Simulation summary

TaIrCu2 (space group I4/mmm) by DFT-HSE06 (remark: doubtful: it includes the strain energy of another functional's geometry) => formation enthalpy -0.20 eV/atom